Computed values

Within r2SCAN with semicore states, an In atom (bonded to 5 O at 2.01 to 2.30 Å) in InGaZnO4 in a low-density amorphous state at 5.24 g/cm³ (non-defective cell, melt-quench realization 6) (remark: such values missed their lab check, which had only other elements; a learned potential made the glass) is found to have a ¹¹⁵In quadrupolar coupling constant C_Q of -353 MHz.